gaseous LaOCl, name: chlorooxolanthanum | binary-encounter-Bethe (BEB) theory on Hartree-Fock orbitals with an ωB97M-V threshold (remark: not checked against measurements; Hartree-Fock's electronic state may differ from DFT's) | peak total electron-impact ionization cross section: 10.7 Å² | electron energy at the peak of the ionization cross section: 72 eV
clean monoclinic HfO2(-111), ordered monolayer of the phosphonic acid C6H6F9O3P (R-PO(OH)2 → RPO3H* + H*, R = 1H,1H,2H,2H-perfluorohexyl, H* on a surface anion), 3.44 molecules/nm², 3 per cell | r2SCAN+rVV10 on rev-vdW-DF2 geometries (remark: this kind of calculation missed its lab check; such changes were mostly too negative) | change in work function on coating (the step in the vacuum level, with no band bending): 0.12 eV